hexagonal NbC [P$\bar{6}$m2, hexagonal] | DFT (r2SCAN) | density of states within about 0.2 eV of the Fermi level 0.793 states/eV per atom | mean Fermi velocity 3.690 10⁵ m/s
trigonal Fe$_{3}$Pt$_{2}$Ni [P3m1, trigonal] | DFT-PBEsol | density of states within about 0.2 eV of the Fermi level 0.974 states/eV per atom | spin polarisation near the Fermi level -61.03 % | largest spin moment on one atom 2.843 μB